Computed values

the study of adsorption in BEEF-vdW (on RPBE's structures) predicts that the (110) Fe2CoIr surface in Fm-3m, cubic (slab: large) has a σ_BEEF-vdW(ΔE_ads(N)) of 0.31 eV, a σ_BEEF-vdW(ΔE_ads(O)) of 0.24 eV and a BEEF-vdW error estimate for the adsorption energy of nitrogen relative to that of oxygen of 0.22 eV.